Computed values

Q: What does GGA-PBEsol give for Li2AgGa3O6 [C2/m]?
A: The formation energy is -1.65 eV/atom.

Task: estimate the SevenNet-l3i5 (machine-learned potential) result for Nb2MoPt [Fm-3m].
Answer: formation energy -0.33 eV/atom